{"compound": "C₁₄H₈N₂O₆U", "space_group": "P-1, triclinic", "method": "r²SCAN+rVV10", "electron effective mass m* [m0]": 22.00}
{"compound": "YAu₂Sb", "space_group": "R3m, rhombohedral", "method": "DFT-r2SCAN", "small-sphere absorption in water over the 400–700 nm range [μm²/μm³]": 14, "small-sphere absorption in water over the 700–1350 nm range [μm²/μm³]": 4.1}